Compound & Space group & Case & Theory & Remark & γ$_{surf}$ [J/m²] \\
\hline
CsMg(BF4)3 & R-3 & (10-14) surface & r2SCAN & - & 0.30 \\
orthorhombic bismuth antimonide & Pnma & (001) slab & r2SCAN+D4 & - & 0.29 \\
Fe3BO6 & Pnma & (010) surface & r2SCAN+U & - & 1.38 \\
monoclinic Mn2 O5 Si1 & C2/c & (22-1) slab & r2SCAN & - & 1.23 \\
orthorhombic bismuth phosphate & Cmcm & (110) slab & r2SCAN & perhaps lowered by a distortion & 0.55 \\
hexagonal arsenic pentafluoride & P6$_3$/mmc & (0001) slab & r2SCAN+rVV10 & - & 0.15 \\
orthorhombic Ba1 Se4 W1 & Pnma & (011) slab & r2SCAN+rVV10 & perhaps lowered by a distortion & 0.31 \\
cubic Mn4 Nb3 Sb4 Zr1 & P-43m & (110) slab & PBEsol & - & 1.70 \\
hexagonal B1 Mn3 Si1 & P-6m2 & (11-23) slab & r2SCAN & - & 1.70 \\
orthorhombic Cu1 Rh1 Ta1 & Cmcm & (001) slab & r2SCAN & - & 2.16 \\
hexagonal B1 N2 O3 Y3 & P-6m2 & (10-10) slab & r2SCAN & may be polar & 1.12 \\
Li3WO4(OH) & Cc & (13-1) surface & r2SCAN & - & 0.67 \\
rhombohedral As1 Sb3 Th3 & R3c & (13-41) slab & r2SCAN+rVV10 & may be polar & 1.21 \\
cubic F6 Hg2 S1 Si1 & Fd-3m & (111) slab & r2SCAN & perhaps lowered by a distortion & 0.14 \\
orthorhombic Au2 Pd1 V3 & Pmmn & (001) slab & r2SCAN & - & 1.53 \\
IrGe & Pnma & (001) surface & r2SCAN & - & 1.61 \\
LiVTe2 & C2/m & (11-2) surface & r2SCAN & - & 0.32 \\
tetragonal As4 Hg2 Si1 Sn1 & I-4 & (211) slab & r2SCAN+rVV10 & - & 0.63 \\
tetragonal Ca4 Mg1 Pd1 Si2 & I4/mcm & (101) slab & r2SCAN & - & 0.94 \\
monoclinic B8 O3 S6 & C2 & (001) slab & r2SCAN+rVV10 & - & 0.11 \\
monoclinic Li3 Mn2 N6 Y1 Zr2 & Pc & (20-1) slab & r2SCAN & may be polar & 1.05 \\
CuNiO3 & R-3 & (11-20) surface & r2SCAN & - & 1.32 \\
Cs10CrAs14O4I2 & P1 & (01-1) surface, no spin & r2SCAN+rVV10 & may be polar & 0.21 \\
ThCr2Si2-type SrCo$_2$Si$_2$ & - & (001) slab, non-spin-polarized & r2SCAN & - & 1.16 \\